boron nitride (BN) (F-43m), point defect Fe_B, charge +1, atom: N with 3 B at 1.56 Å and 1 Fe at 1.74 Å, 1.7 Å from the defect
functional: r²SCAN
QTAIM atomic charge of N in the ground state: -1.82 e
Δq_Bader(N) relative to the pristine bulk: 0.37 e

pristine tungsten (110) substrate, N atom (bonded to N and O, and to 2 W of the surface) of intact adsorbed N2O, surface concentration Γ = 0.88 nm⁻²
functional: r2SCAN on r2SCAN+rVV10 geometries
remark: at best metastable, as a reacted form is lower
atoms-in-molecules (AIM) charge on N in the ground state: -0.30 e
atoms-in-molecules (AIM) charge on N with the core vacancy present and its charge counted: -0.48 e
increase in the adsorbate's Bader electron population with the core hole (an overestimate of the charge transfer): 0.88